Computed values

When SrTiO₃ (perovskite, 4 f.u. cell, 1 Zr in place of Ti) ((001) film at -3% biaxial strain, space group P4, pseudocubic axes a ≤ b) is calculated with LDA (remark: the same calculation in r2SCAN+rVV10 missed its lab check; for one orientation of the dopants; the cell is polar, so this may be a frozen ferroelectric's response; r2SCAN+rVV10 missed a lab check of how strain shifts anatase's soft mode; omits the quantum motion that keeps real SrTiO3 non-polar), the soft-mode frequency ω_s in the a direction is 146 cm^-1, the frequency of the b-polarised soft phonon is 146 cm^-1, the soft phonon frequency for polarization along c is 161 cm^-1, the soft-mode fraction of the ionic dielectric constant along a is 0.20, the soft-mode fraction of the ionic dielectric constant along b is 0.20 and the soft-mode share of the c-axis lattice permittivity is 0.25.